Calculations on interstitial Ga in orthorhombic titanium monosilicide (TiSi) in Pnma with optB86b-vdW on r2SCAN geometries (remark: not checked against measurements; it pushes an atom of Si off its site) yield a solution energy (against bulk Ga) of 4.02 eV. Calculations on substitutional K on the Ru site in cubic ruthenium monoaluminide (RuAl) in Pm-3m with PBEsol on r2SCAN geometries (remark: not checked against measurements; may not be converged with the cell's size) yield a solution energy (against bulk K and bulk Ru) of 5.43 eV. Calculations on Co on Os's site in OsAl in Pm-3m (rich limits set by the pure elements or spontaneous vacancies, ignoring other compounds) with PBEsol on r2SCAN geometries (remark: not checked against measurements) yield a solution energy (Os-rich, Co from bulk Co) of -0.31 eV and a solution energy (Al-rich, Co from bulk Co) of -1.02 eV. Calculations on one CO2 molecule in non-crystalline TiSi₂O₆ (at the minimum-energy site of one simulation cell, centre 2.62 Å from the closest atom of the guest-free glass, closest contact O···Ti = 2.28 Å) with rev-vdW-DF2 on r2SCAN+rVV10 geometries (remark: not checked against measurements; a learned potential made the glass; bonds of the glass change; for the intact gas, which may also react with the glass; counted from a lower form of the glass) yield a solution energy (from the free gas, negative if bound) of -0.17 eV.